Computed values

crystal	space group	theory	result
Li8P2S	Immm	r²SCAN	electron DOS effective mass 0.50 mₑ; conduction-band effective DOS at 300 K 8.8e+18 cm⁻³; E_CB2 − E_CB1 1.93 eV; effective hole mass 0.70 mₑ; density of states effective mass of holes 1.5 mₑ; 300 K effective density of valence-band states NV 4.7e+19 cm⁻³
MgW4O12	P1	r²SCAN+U	electron DOS effective mass 3.1 mₑ; conduction-band effective DOS at 300 K 1.4e+20 cm⁻³; energy difference from the first conduction band to the next with the same spin 0.15 eV; effective hole mass 1.3 mₑ; density of states effective mass of holes 2.9 mₑ; 300 K effective density of valence-band states NV 1.3e+20 cm⁻³
MgCrO(PO4)	C2/c	r²SCAN+U	electron DOS effective mass 3.4 mₑ; conduction-band effective DOS at 300 K 1.6e+20 cm⁻³; energy difference from the first conduction band to the next with the same spin 0.12 eV; effective hole mass 5.3 mₑ; density of states effective mass of holes 17 mₑ; 300 K effective density of valence-band states NV 1.8e+21 cm⁻³
CsSrTmBr6	P312	r²SCAN+rVV10	electron DOS effective mass 7.2 mₑ; conduction-band effective DOS at 300 K 4.8e+20 cm⁻³; E_CB2 − E_CB1 0.01 eV; effective hole mass 10 mₑ; density of states effective mass of holes 11 mₑ; 300 K effective density of valence-band states NV 8.8e+20 cm⁻³